Computed values

| formula | space group | case | theory | cell volume per atom [Å3/atom] |
|---|---|---|---|---|
| tetragonal CdZn2P2 | No. 111 | P = 5 GPa | PET-OMat-S (machine-learned potential) | 19 |